According to r2SCAN, Cu2CdSe4 (space group I41/a) has a formation energy from the elements of -0.19 eV per atom. According to PBEsol, FeSb2O6 (space group P-31m) has a formation energy from the elements of -1.34 eV per atom.